First-principles data

| Crystal | Symmetry | Case | Functional | Volume per atom [Å³ per atom] |
|---|---|---|---|---|
| Fr2NbSeCl5 | I4mm | under uniaxial strain of +1.5% in the [001] direction | DFT-PBEsol | 32.1 |
| Ga3SbNAs3 | Pmm2 | - | rev-vdW-DF2 | 21.9 |